First-principles data

compound  symmetry  case  theory  remark  result
CuCoSnSe4  Imma  -  PBEsol+DMFT  -  largest persistent d-electron local moment in the paramagnet 0.146 μB; highest instantaneous on-site magnetic moment of the d electrons 1.344 μB
intermetallic CoPtCu  I4mm  (1 0 0)-oriented surface, 5.3 Å thin film  DFT-HSE06  -  magnetic moment per atom 0.82 μB per atom
HfTlS$_{2}$F  P2$_{1}$/m  -  DFT-HSE06  -  computed min. direct gap 2.225 eV
NiAs-type NbS  -  (10$\bar{1}$0)-oriented surface, 16.9 Å thin film  HSE12s  -  work function φ 3.99 eV
CdAg$_{2}$SiSSe$_{3}$  Cm  (0 1 0)-oriented surface, 12.2 Å thin film  DFT-HSE06  -  CBM depth below vacuum 4.30 eV
ZrCuGe  Pnma  (001) surface, 14.6 Å film  HISS  -  computed band gap 0.00 eV
AlGeTe$_{3}$  P$\bar{3}$1m  ultrathin sheet, 1 layer thick  r²SCAN+D3(BJ)  -  CBM depth below vacuum 3.90 eV
cobalt aluminum sulfide CoAl$_{2}$S$_{4}$  I4$_{1}$/amd  Ge$_{Al}$ center, on 1 of 8 sublattice sites  DFT (LDA)  not the ground state; doubtful: it includes the strain energy of another functional's geometry  substitutional energy 1.85 eV
Ca$_{2}$TeCl$_{2}$  P$\bar{3}$m1  -  DFT-PBEsol  without LO-TO splitting  highest phonon wavenumber at q = 0 (without LO–TO splitting) 225 cm^-1
zirconium platinum germanide ZrPtGe  Pnma  (0 0 1)-oriented surface, 11.5 Å thin film  MACE-MPA-0 (machine-learned potential)  -  surface energy γ 1.84 J/m^2
intermetallic Zr$_{3}$Sn  Cmcm  (0 0 1)-oriented surface, 7.7 Å thin film  DFT-HSE06  -  D(E) averaged from about 0.2 eV below to about 0.2 eV above E$_{F}$ 0.959 states/eV per atom
Fe  -  slab cut parallel to the (0001) plane, around 8 angstroms thick, outermost iron swapped out for indium  LDA+SOC  -  work function φ 3.14 eV
tungsten vanadium iridium oxide WV$_{2}$IrO$_{8}$  Imm2  In$_{V}$ center (site 2 of 2), on 1 of 6 sublattice sites  DFT-PBEsol  -  substitutional energy 3.07 eV
intermetallic WMoSn  I4/mmm  neutral Vac$_{W}$ center, periodic cell with 30 atoms  DFT-r2SCAN  -  D(E) averaged from about 0.4 eV below to about 0.4 eV above E$_{F}$ 0.454 states/eV per atom
intermetallic Sc$_{4}$Pd$_{2}$Ag  R$\bar{3}$m  (0001)-oriented surface, 14.8 Å thin film  DFT-r2SCAN  -  D(E) averaged from about 0.2 eV below to about 0.2 eV above E$_{F}$ 0.879 states/eV per atom
intermetallic Ni$_{4}$ZnAl$_{3}$  P4/mmm  (1 1 0)-oriented surface, 8.1 Å thin film  AM05  -  work function φ 4.55 eV
intermetallic Fe$_{4}$Pd$_{4}$Ni  I4/mmm  (1 1 0)-oriented surface, 11.4 Å thin film  DFT-PBEsol  -  surface energy γ 2.37 J/m^2
CsCNSe  Pnma  (100) surface, 12.1 Å film  DFT-HSE06  -  CBM depth below vacuum 1.30 eV
TlAsTe$_{2}$  R3m  (11$\bar{2}$0)-oriented surface, 8.3 Å thin film  BEEF-vdW  -  computed min. direct gap 0.996 eV
intermetallic TiTa$_{2}$Ru$_{4}$Al  R$\bar{3}$m  -  PET-MAD-S 1.6 (machine-learned potential)  -  formation enthalpy -0.71 eV atom⁻¹
intermetallic PtCu$_{5}$  P2/m  -  PET-OMAD-S (machine-learned potential)  -  cell volume per atom 12.1 Å³ per atom
ZnSnSSe  -  ultrathin sheet  HSE12s  -  computed largest energy gap near the Fermi level 2.475 eV; computed highest occupied to lowest unoccupied eigenvalue gap 2.475 eV
YFeAl4  Pmma  -  DFT-r2SCAN  -  computed band gap 0.00 eV
intermetallic Zr$_{3}$NiCu$_{2}$Al$_{3}$  P$\bar{6}$2m  (10$\bar{1}$0)-oriented surface, 11.2 Å thin film  DFT-HSE06  doubtful: it includes the strain energy of another functional's geometry  surface energy γ 2.10 J/m^2
intermetallic HfPdNiAl  P$\bar{3}$m1  (11$\bar{2}$0)-oriented surface, 10.4 Å thin film  MACE-MPA-0 (machine-learned potential)  -  surface energy γ 1.66 J/m^2
Ba$_{2}$GeNAs  P2$_{1}$/m  (0 1 0)-oriented surface, 8.4 Å thin film  DFT (LDA)  -  IP 2.84 eV
In$_{2}$PAs  R3m  S$_{P}$ center (site 1 of 4), on 1 of 12 sublattice sites  DFT-r2SCAN  -  substitutional energy 0.17 eV
TiNb2Ru3  P-3m1  (10-10) surface, 15.2 Å film  vdW-DF3-opt2  doubtful: the cells may differ in a second way, such as a distortion that only some of them made, so their differences needn't come from the stated change  D(E) averaged from about 0.2 eV below to about 0.2 eV above E$_{F}$ 0.766 states/eV per atom
francium yttrium fluoride FrY$_{2}$F$_{7}$  Cmmm  S$_{F}$ center (site 2 of 3), on 1 of 21 sublattice sites  DFT-HSE06  -  ⟨d$_{NN}$⟩ (dopant site, 2-fold coordination) 2.702 Å; relative change in volume per atom 1.594 %
magnesium copper oxide Mg$_{7}$CuO$_{8}$  P4/mmm  neutral Vac$_{Mg}$ center (site 3 of 4), relative to the pure elements, supercell of 32 atoms  LAK  doubtful: it includes the strain energy of another functional's geometry  formation energy 7.06 eV
tin fluoride SnF$_{3}$  Fm$\bar{3}$m  (0 0 1)-oriented surface, 13.0 Å thin film  HSEsol  -  computed band gap 3.98 eV
potassium scandium selenide KScSe$_{2}$  R$\bar{3}$m  (11$\bar{2}$0)-oriented surface, 7.9 Å thin film  r²SCAN+rVV10  -  IP 4.86 eV